Simulation summary

When Zn5Se3Te2 (Imm2, orthorhombic) (+2% uniaxial strain along [001]) is calculated with PBEsol, the directional harmonic mean hole mass ⟨1/mh*⟩⁻¹ is 0.362 m0, the E_strain is 1.275 meV/atom and the uniaxial stress (+ tensile, − compressive) is 0.953 GPa.

We ran PBE on Fe5Ni (R-3m, rhombohedral) (-1.6% biaxial strain in the (11-20) plane) and found that its calculated energy band gap is 0.00 eV.

We ran MACE-MPA-0 (machine-learned potential) on SrMn2SbBi (P3m1, trigonal) and found that its volume per atom is 28.6 A^3/atom.

We ran r2SCAN on cadmium aluminate (Fd-3m, cubic) (on the lattice of CdGa2O4) and found that its electron effective mass is 0.30 m0.

When ScIn3O6 (P-3m1, trigonal) (-0.8% uniaxial strain along [11-20]) is calculated with PBE, the E_strain is 0.351 meV/atom and the uniaxial stress (+ tensile, − compressive) is -0.955 GPa.

We ran PBE on HgZn3S4 (P3m1, trigonal) (+1.5% biaxial strain in the (0001) plane, other dimensions held) and found that its electron effective mass is 0.12 m0.

When Bi2TiAlO6 (Fm-3m, cubic) (at 6 GPa) is calculated with PBEsol, the calculated energy band gap is 0.00 eV.

When Sr3NbTi2O9 (P4/mmm, tetragonal) is calculated with MACE-MPA-0 (machine-learned potential), the GH is 96.24 GPa, the Young's modulus E in the Hill approximation is 243.4 GPa, the C11 is 327.1 GPa, the C12 is 96.70 GPa, the C13 is 97.14 GPa and the C33 is 313.2 GPa.